Calculated properties

Calculations on the recoil ejection of H2O from the surface of fluorinated monoclinic HfO2(001), with 7.6 bridging F per nm², then modified (added HF: 5.7 per nm²) (kick along the outward normal to the group H2O as a whole, which has 1 O-Hf bond to the surface and whose O lies 0.31 Å below the highest atom, 1.06 nm² cell at 0 K, one trajectory after a recoil of 1.552 eV) with r²SCAN molecular dynamics (remark: may be off, as the trajectory didn't conserve energy well) yield an outward z-displacement of H₂O at time 13.3 fs of 0.51 angstrom, an outward z-displacement of H₂O at time 29.8 fs of 1.02 angstrom, an outward z-displacement of H₂O at time 50.8 fs of 1.53 angstrom, an outward z-displacement of H₂O at time 73.3 fs of 2.01 angstrom, an outward z-displacement of H₂O at time 100.3 fs of 2.50 angstrom and an outward z-displacement of H₂O at time 130.3 fs of 3.00 angstrom.